Calculated properties

Calculations on the reaction Bi(CH3)3(g) → Bi(CH3)2* + CH3* (dissociative adsorption; Bi(CH3)2 goes to the Sb atom and CH3 to the Ga atom) at two bonded surface atoms (bare Ga and bare Sb) on clean GaSb(110) surface (1.58 nm² supercell) with r2SCAN+rVV10 yield a zero-point energy correction to the activation energy from the adsorbed state of -0.05 eV, a ZPE contribution to the saddle-point energy relative to the separated reactants of -0.01 eV, a ZPE contribution to the adsorption energy of the precursor state before reaction of 0.04 eV and a ZPE contribution to the overall reaction energy, from the separated reactants to the product of 0.02 eV. With r2SCAN+rVV10, we obtain for the reaction Si-H* + InMe2(dmp) → Si-InMe(dmp)* + CH4 (ligand exchange on a hydrogen-ended surface; dmp = 3-dimethylaminopropyl) on Si(100)-(2×1), with one H on each dimer atom (1.18 nm² cell) a zero-point energy correction to the activation barrier from the adsorbed state of -0.04 eV, a ΔE_ZPE of the TS, referenced to infinitely separated reactants of -0.04 eV, a zero-point vibrational energy (ZPVE) correction to the adsorption energy prior to reaction of 0.00 eV and a reaction zero-point energy change ΔZPE (infinitely separated reactants to infinitely separated products) of 0.07 eV.